Computed values

cubic VTa3 (Fm-3m) by DFT-PBE (remark: doubtful: it includes the strain energy of another functional's geometry) → energy of mixing from V and Ta in the Im-3m structure 49.57 meV/atom